| Formula | System | Functional | Remark | Result |
|---|---|---|---|---|
| the aqueous cleavage of the Zr-N bond of ZrF3-NH2 (a cluster model of the oxidised surface of a nitride of Zr) by HF | 3 further explicit waters, etchant at 1 mol/L, a path on which the metal first binds the new group | r2SCAN-D4/SMD//B3LYP-D4 | this method missed its lab check; includes the metal's uptake of water; the metal may hold too few waters | Gibbs energy of the reactant complex relative to the separated reactants (25 °C) -145.1 kJ/mol; Gibbs energy of the first transition state relative to the separated reactants (Zr-F forms and H transfer, 25 °C) -107.4 kJ/mol; Gibbs energy of the intermediate relative to the separated reactants (with the bond whole and a new group other than water on the metal, 25 °C) -177.0 kJ/mol; Gibbs energy of the second transition state relative to the separated reactants (Zr-N breaks, 25 °C) -137.1 kJ/mol; Gibbs energy of the product complex relative to the separated reactants (25 °C) -186.3 kJ/mol |
| aqueous oxidation of the Si-Si bond of Si(OH)3-SiH2CH3 (a cluster model of carbon-doped silicon) by H2O2 | 3 more waters included explicitly, 1 mol dm⁻³ etchant, oxidation proceeds stepwise | ωB97M-V/SMD//B3LYP-D4 | this method missed its lab check | Gibbs energy of the reactant complex relative to the separated reactants (25 °C) 21.7 kJ/mol; Gibbs energy of the first transition state relative to the separated reactants (Si-O forms and 3 H transfers, 25 °C) 88.2 kJ/mol; Gibbs energy of the intermediate relative to the separated reactants (adduct, 25 °C) 56.7 kJ/mol; Gibbs energy of the second transition state relative to the separated reactants (Si-O forms, Si-Si breaks, O-O breaks and H transfer, 25 °C) 104.8 kJ/mol; Gibbs energy of the product complex relative to the separated reactants (25 °C) -549.8 kJ/mol |